DFT results

1. amorphous SiO2 surface with 4.1 OH groups per nm², band of the O-H stretch of hydrogen-bonded OH bonded to Si (the highest in wavenumber of 3 such; one mode per cell) at the reacting site before the step O-H* + (O)2Hf(NEtMe)2* → (O)3Hf(NEtMe)* + HNEtMe (earlier: Hf(NEtMe)4 binds at O-H and loses NEtMe as HNEtMe, then the grafted group loses NEtMe as HNEtMe to another O-H), 1.5 nm² cell: r2SCAN+rVV10 (remark: one small patch, and a learned potential made the glass) mean bond length ⟨r⟩ of the stretching bonds 0.970 Å, interatomic force constant along the bond axis, from the Cartesian Hessian 46.0 eV/Å², d(H···O) 1.98 Å